1. HfSi in Pnma, no. 62, (001)-oriented surface, outer planes as cut: Si/Hf/Hf/Si at depths of 0.0/0.1/1.4/1.5 Å, axes: 6.9 × 3.8 × 5.2 Å: rev-vdW-DF2 (remark: not checked against measurements) E_surf 2.5 J/m2
2. reaction Rh(C2H4)2(acac)(g) + 19/2 O3(g) → Rh(s) + 2 C2H4(g) + 3 CO2(g) + 2 CO(g) + 19/2 O2(g) + 7/2 H2O(g), acac: acetylacetonate: ωB97M(2) with measured sublimation enthalpies (remark: the same calculation in ωB97M-V missed its lab check) reaction enthalpy at 298 K -36.58 eV
3. a-In–Ga–Zn–O with cation ratio In:Ga:Zn = 4:1:1, Ga atom (bonded to 5 O at 1.88 to 2.11 Å), quenched structure 3, no defects: r2SCAN with semicore states (remark: such values missed their lab check; a learned potential made the glass; the sign means little, as η is near 1) ⁷¹Ga QCC (C_Q) -6.6 MHz
4. OH-terminated amorphous SiO2 (4.1 OH nm⁻²), reaction O-[C5H13O2Si]* + Hf(OtBu)4 → O-Hf(OtBu)3* + [C5H13O2Si]OtBu (Hf(OtBu)4 = tetrakis(tert-butoxo)hafnium) at a full inhibitor layer of trimethoxy(propyl)silane (bound by Si(nPr)(OMe)3 + H* → SiC5H13O2* + CH4O; 2.8 per nm²), less one molecule per cell,, 1.45 nm² supercell, gas pressure 10 Pa: transition-state theory on optB88-vdW//r2SCAN+rVV10 (remark: not checked against measurements; an unconfirmed saddle; crowded by its periodic images; one patch of a glass that a learned potential made; the slab has a lower form; with estimated vibrations) log10 k_fwd (k_fwd in s⁻¹, adsorbed reactant) at 250 °C -14.7
5. vacant O site in amorphous In–Zn oxide (In:Zn = 1:1), 6-site average, 1 In + 3 Zn around O: HSE06 (remark: a learned potential made the glass; probably too shallow; leaves out levels buried in the valence band; some of its traps are shallow in r2SCAN, and may ionise in a larger cell) occupied KS defect level relative to the CBM, charge state 0 -0.86 eV
6. decomposition N(CH3)2* → CH3NCH2* + H* over MnP-structured RhSi (011), Si termination, axes b < a < c: r2SCAN+rVV10//rev-vdW-DF2 (remark: the same calculation in rev-vdW-DF2 missed its lab check) E_a from the adsorbed reactant 0.86 eV
7. 4H-SiC, defect pair of a boron substitutional on silicon and a vacancy on the carbon sublattice, 4H polytype, charge +1, on the C site with 4 Si at 1.88 to 1.90 Å and the Si site with 4 C at 1.89 to 1.90 Å, atom: B with 3 C at 1.64 Å, part of the defect: HSE06 ΔSCF on r2SCAN geometries (remark: such values missed their lab check, which had only other elements) B 1s core-level shift with respect to B_Si in the -1 charge state 1.36 eV
8. Sn_4/α-Al2O3(0001) (clean surface), no reaction with the surface: r2SCAN+rVV10 (remark: this method missed its lab check; the flat form isn't level) energy of the heaped or upright form less the flat-lying form 0.53 eV
9. single gas-phase pair of neutral S and V atoms, lowest-energy state found, zero impact parameter, as a function of c.m. collision energy: scalar-relativistic CCSD(T) (remark: not checked against measurements) internuclear separation at closest approach for E = 1 eV 1.572 Å, internuclear separation at closest approach for E = 3 eV 1.512 Å, internuclear separation at closest approach for E = 10 eV 1.373 Å, internuclear separation at closest approach for E = 100 eV 0.916 Å, internuclear separation at closest approach for E = 300 eV 0.697 Å, internuclear separation at closest approach for E = 1000 eV 0.4603 Å
10. α-Ga2O3, germanium substitutional on gallium, defect charge +1, concentration 1e20 cm⁻³, carrier-phonon scattering not included: HSE06 (partly with r2SCAN force constants) + T-matrix and Boltzmann transport (remark: the same calculation in r2SCAN missed its lab check on dopants that give free carriers; the defect's scattering is probably a little low) κ_lat perpendicular to c at 300 K 14.0 W/mK, lattice thermal conductivity along the c axis at 300 K 15.4 W/mK
11. amorphous InGaZnO4 (a-InGaZnO4), O atom (bonded to 1 In, 1 Ga and 2 Zn; 2.98 Å from the defect) at an O vacancy holding one H (charge +1; as H on metal; the missing O was bonded to 1 In and 3 Zn; nearest metals Zn at 1.8 Å, Zn at 2.0 Å, In at 2.2 Å, Zn at 2.6 Å and Ga at 3.3 Å): HSE06 on r2SCAN geometries (remark: such values missed their lab check; a learned potential made the glass) nuclear quadrupole coupling constant C_Q of ¹⁷O 3.57 MHz
12. the gas-phase dissociative ionization e⁻ + Ta(vinyl)Cl4 → Ta(vinyl)Cl3 + Cl⁺ + 2 e⁻: PBE0-D3(BJ)//ωB97X-D3(BJ) (remark: not checked against measurements) 0 K thermochemical threshold energy 16.70 eV